DFT results

Ga$_3$Al$_4$PAs$_6$ in No. 8, +2% biaxial strain parallel to (100), zero out-of-plane strain by DFT (PBE) → mean distance to the closest neighbouring atom 2.479 angstrom, smallest first-neighbour distance of arsenic 2.488 angstrom, longest As–X distance (X = first-shell neighbor) 2.532 angstrom
Ca$_2$Pd$_2$Ge in No. 43, +1% biaxial strain parallel to (100), zero out-of-plane strain by DFT (PBEsol) → mean distance to the closest neighbouring atom 2.711 angstrom, smallest first-neighbour distance of germanium 2.489 angstrom, longest Ge–X distance (X = first-shell neighbor) 2.519 angstrom
HfSnSe2Te2, sheet, +4.8% biaxial strain in its plane by DFT (PBE) → mean distance to the closest neighbouring atom 2.806 angstrom, vertical distance between the top and bottom atoms 3.568 angstrom, smallest first-neighbour distance of tellurium 2.933 angstrom, longest Te–X distance (X = first-shell neighbor) 3.074 angstrom
VIrSi$_2$ in No. 26, -3% biaxial strain parallel to (001), zero out-of-plane strain by r2SCAN meta-GGA → mean distance to the closest neighbouring atom 2.292 angstrom, smallest first-neighbour distance of silicon 2.290 angstrom, longest Si–X distance (X = first-shell neighbor) 2.591 angstrom
rock-salt lanthanum bismuthide, at the lattice parameters of LaSb by DFT (PBE) → mean distance to the closest neighbouring atom 3.273 angstrom, ⟨d⟩ from the Bi site to its 6 NNs 3.273 angstrom
GeSb$_2$S$_4$, free-standing 2D crystal by rev-vdW-DF2 → mean distance to the closest neighbouring atom 2.656 angstrom, vertical distance between the top and bottom atoms 10.07 angstrom, a 3.843 angstrom, mean radius of the first coordination shell around the sulfur site 2.725 angstrom
SnCdTe$_2$ in No. 160, +3% [1-100]/[11-20] shear strain by PBE+D3(BJ) → mean distance to the closest neighbouring atom 2.838 angstrom, smallest first-neighbour distance of tin 2.865 angstrom, longest Sn–X distance (X = first-shell neighbor) 2.976 angstrom
indium(III) oxide in No. 167, at the lattice parameters of Ti$_2$O$_3$ by DFT (PBEsol) → mean distance to the closest neighbouring atom 1.969 angstrom, ⟨d⟩ from the In site to its 6 NNs 2.038 angstrom
defect chalcopyrite CdGa2S4 in I-4, +3% uniaxial strain along [100], other dimensions held by DFT (PBEsol) → mean distance to the closest neighbouring atom 2.342 angstrom, smallest first-neighbour distance of cadmium 2.532 angstrom, longest Cd–X distance (X = first-shell neighbor) 2.537 angstrom
BiSbSe$_3$, free-standing 2D crystal, under an in-plane biaxial strain of +1% by DFT (PBE) → mean distance to the closest neighbouring atom 2.869 angstrom, vertical distance between the top and bottom atoms 6.927 angstrom, smallest first-neighbour distance of selenium 2.784 angstrom, longest Se–X distance (X = first-shell neighbor) 3.079 angstrom
iron arsenic sulfide in No. 14, -4.5% biaxial strain parallel to (100), zero out-of-plane strain by DFT (PBE) (remark: doubtful) → mean distance to the closest neighbouring atom 2.174 angstrom, smallest first-neighbour distance of sulfur 2.116 angstrom, longest S–X distance (X = first-shell neighbor) 2.324 angstrom
ordered Zr$_{0.25}$Ti$_{0.75}$O$_2$ in No. 1, at the lattice parameters of Hf$_3$ZrO$_8$ by DFT (PBE) → mean distance to the closest neighbouring atom 1.901 angstrom, ⟨d⟩ from the Ti site to its 7 NNs 2.183 angstrom
FeCoTe2, ultrathin sheet, +1.5% biaxial strain in its plane by DFT (PBEsol) (remark: doubtful) → mean distance to the closest neighbouring atom 2.465 angstrom, vertical distance between the top and bottom atoms 3.118 angstrom, smallest first-neighbour distance of iron 2.465 angstrom, longest Fe–X distance (X = first-shell neighbor) 2.700 angstrom
ordered SnHf$_{0.5}$Zr$_{0.5}$O$_3$ in No. 123, at the lattice parameters of Pb$_2$HfZrO$_6$ by DFT (PBE) → mean distance to the closest neighbouring atom 2.251 angstrom, ⟨d⟩ from the Sn site to its 12 NNs 2.949 angstrom
spinel zinc aluminum selenide, at the lattice parameters of ZnMn$_2$Se$_4$ by DFT (PBE) → mean distance to the closest neighbouring atom 2.513 angstrom, ⟨d⟩ from the Al site to its 6 NNs 2.575 angstrom
ZrGeSi$_2$O$_8$ in No. 82, +1.5% biaxial strain parallel to (001), zero out-of-plane strain by DFT (PBEsol) → mean distance to the closest neighbouring atom 1.736 angstrom, smallest first-neighbour distance of germanium 1.950 angstrom, longest Ge–X distance (X = first-shell neighbor) 1.950 angstrom